Simulation summary

Task: estimate the GFN1-xTB (tight binding) result for AlAs3Ga3P (No. 25) ((001) plane strained biaxially by -1.5%).
Answer: strain energy E_s 2.901 meV/atom and half-trace of the in-plane stress tensor (compression negative) -1.401 GPa

Task: estimate the PBEsol result for In2O3 (Pbcn) (+3% biaxial strain in the (010) plane, other dimensions held).
Answer: strain energy E_s 24.83 meV/atom and half-trace of the in-plane stress tensor (compression negative) 9.960 GPa